Computed values

formula; symmetry; case; functional; remark; result
Pt2SnS2Te4; No. 12; -; HSE06+D3(BJ); -; cell volume per atom 22.6 A^3/atom
La2GaNiB2N2; P-4m2; -; PBEsol; -; cell volume per atom 13.3 A^3/atom
ZrTiSe4; C2/m; -; rVV10; without LO-TO splitting; maximum zone-center phonon frequency (no LO-TO splitting) 257 1/cm
Fe6BSi2; No. 189; -; PBEsol; -; "elastic modulus C13 171.6 GPa; elastic modulus C33 259.7 GPa; elastic modulus C44 148.9 GPa; highest Γ-point phonon frequency of the simulation cell 635.5 1/cm; largest single-site spin moment (m_max) 2.168 μ_B; Hill-averaged Poisson ratio 0.304"
SnPd5Se2; No. 139; -; HSE06+D3(BJ); -; lowest zone-centre optic mode frequency (negative when imaginary) 73.41 1/cm
Zn4CoMn; No. 123; -1% uniaxial strain along [100]; PET-OMat-S (machine-learned potential); -; lowest zone-centre optic mode frequency (negative when imaginary) 71.30 1/cm
ZrGaCd2; I4/mmm; -; HSE06; -; computed band-gap energy 0.00 eV
MgAcGeBr; R-3m; -; r2SCAN+D3(BJ)+SOC; doubtful: it includes the strain energy of another functional's geometry; formation energy from the elements -1.32 eV/atom